Simulation summary

When PbAu2Cl8 (space group I422, #97) is calculated with r²SCAN+rVV10, the mean Bader basin volume (Pb) is 23.1 Å³, the mean Bader basin volume (Au) is 19.8 Å³ and the mean Bader basin volume (Cl) is 27.5 Å³. We ran r²SCAN+rVV10 on Rb3BAs2 (space group C2/c, #15) and found that its gap slope with pressure is 164 meV/GPa, its calculated gap slope with log volume is -2.98 eV, its calculated least direct gap slope with log volume is -0.19 eV and its hydrostatic bulk modulus is 18.2 GPa. When LaY2AlN (space group P4/mmm, #123) is calculated with r2SCAN meta-GGA, the mean Bader charge (La) is 1.21 e, the mean Bader charge (Y) is 1.47 e, the mean Bader charge (Al) is -2.13 e and the mean Bader charge (N) is -2.02 e. When Ra2AmS6 (space group P4_2/nmc, #137) is calculated with r²SCAN+rVV10, the electron density of states mass is 7.5 m_e, the effective density of conduction states at 300 K is 5.1e+20 per cm³, the distance to the next conduction band of its spin is 0.00 eV, the distance to the conduction bottom of the other spin is 1.37 eV, the hole mass is 1.2 m_e and the hole density of states mass is 2.6 m_e. When Pd3Ag4Au4 (space group Immm, #71) is calculated with r2SCAN meta-GGA, the reflectance (450 nm) is 50 %, the reflectance (550 nm) is 58 %, the reflectance (633 nm) is 63 % and the reflectance (650 nm) is 64 %. We ran r2SCAN meta-GGA on Ru2VIn (space group P4/mmm, #123) and found that its states at the Fermi level is 0.46 per eV per atom. We ran r²SCAN+rVV10 on Mg2AsI (space group R-3m, #166) and found that its energy above hull is 68 meV/atom, its cohesive energy is 2.91 eV/atom, its density is 4.21 g/cm³ and its formation energy with spin-orbit coupling is -0.871 eV/atom. We ran r²SCAN+U on VOF (space group C2, #5) and found that its magnetisation is 0.71 T.